Computed values

We ran r2SCAN meta-GGA on Sr3Ag2In7 (R-3m) and found that its silver electric field gradient (V<sub>zz</sub>) is -2.78 ×10²¹ V/m² and its silver electric field gradient (EFG) asymmetry parameter is 0.00.
We ran r²SCAN+rVV10 on KPbBeBr<sub>5</sub> (#15) and found that its potassium electric field gradient (V<sub>zz</sub>) is -1.96 ×10²¹ V/m², its potassium electric field gradient (EFG) asymmetry parameter is 0.93, its modulus of the potassium nuclear quadrupole coupling e²Qq/h is 2.85 MHz, its maximum potassium nuclear quadrupole resonance (NQR) frequency is 1.62 MHz, its lead electric field gradient (V<sub>zz</sub>) is -21.8 ×10²¹ V/m² and its lead electric field gradient (EFG) asymmetry parameter is 0.37.
We ran r²SCAN+rVV10 on Cs<sub>2</sub>NiP<sub>2</sub> (#63) and found that its nickel electric field gradient (V<sub>zz</sub>) is -3.10 ×10²¹ V/m², its nickel electric field gradient (EFG) asymmetry parameter is 0.07, its modulus of the nickel nuclear quadrupole coupling e²Qq/h is 12.1 MHz, its maximum nickel nuclear quadrupole resonance (NQR) frequency is 6.07 MHz, its phosphorus electric field gradient (V<sub>zz</sub>) is 6.08 ×10²¹ V/m² and its phosphorus electric field gradient (EFG) asymmetry parameter is 0.17.
We ran r2SCAN meta-GGA on Ni<sub>2</sub>Rh<sub>2</sub>Ir (#166) and found that its nickel electric field gradient (V<sub>zz</sub>) is 1.11 ×10²¹ V/m², its nickel electric field gradient (EFG) asymmetry parameter is 0.00, its modulus of the nickel nuclear quadrupole coupling e²Qq/h is 4.35 MHz, its maximum nickel nuclear quadrupole resonance (NQR) frequency is 2.17 MHz, its rhodium electric field gradient (V<sub>zz</sub>) is -1.61 ×10²¹ V/m² and its rhodium electric field gradient (EFG) asymmetry parameter is 0.00.
We ran r2SCAN meta-GGA on ordered LaAu<sub>2</sub>Sn<sub>1.5</sub>Ge<sub>0.5</sub> (#115) and found that its lanthanum electric field gradient (V<sub>zz</sub>) is 2.48 ×10²¹ V/m², its lanthanum electric field gradient (EFG) asymmetry parameter is 0.39, its modulus of the lanthanum nuclear quadrupole coupling e²Qq/h is 12.3 MHz, its maximum lanthanum nuclear quadrupole resonance (NQR) frequency is 2.60 MHz, its germanium electric field gradient (V<sub>zz</sub>) is -7.99 ×10²¹ V/m² and its germanium electric field gradient (EFG) asymmetry parameter is 0.00.
When KPtF<sub>6</sub> (#148) is calculated with r2SCAN meta-GGA, the potassium electric field gradient (V<sub>zz</sub>) is 0.96 ×10²¹ V/m², the potassium electric field gradient (EFG) asymmetry parameter is 0.00, the modulus of the potassium nuclear quadrupole coupling e²Qq/h is 1.40 MHz, the maximum potassium nuclear quadrupole resonance (NQR) frequency is 0.699 MHz, the fluorine electric field gradient (V<sub>zz</sub>) is 21.3 ×10²¹ V/m² and the fluorine electric field gradient (EFG) asymmetry parameter is 0.14.
We ran r²SCAN+U on K<sub>2</sub>InPuBr<sub>6</sub> (#14) and found that its potassium electric field gradient (V<sub>zz</sub>) is 0.91 ×10²¹ V/m², its potassium electric field gradient (EFG) asymmetry parameter is 0.80, its modulus of the potassium nuclear quadrupole coupling e²Qq/h is 1.33 MHz, its maximum potassium nuclear quadrupole resonance (NQR) frequency is 0.731 MHz, its indium electric field gradient (V<sub>zz</sub>) is -1.40 ×10²¹ V/m² and its indium electric field gradient (EFG) asymmetry parameter is 0.36.
When BaMgSbF<sub>7</sub> (#14) is calculated with r2SCAN meta-GGA, the barium electric field gradient (V<sub>zz</sub>) is 11.6 ×10²¹ V/m², the barium electric field gradient (EFG) asymmetry parameter is 0.77, the modulus of the barium nuclear quadrupole coupling e²Qq/h is 66.3 MHz, the maximum barium nuclear quadrupole resonance (NQR) frequency is 36.3 MHz, the magnesium electric field gradient (V<sub>zz</sub>) is -1.16 ×10²¹ V/m² and the magnesium electric field gradient (EFG) asymmetry parameter is 0.36.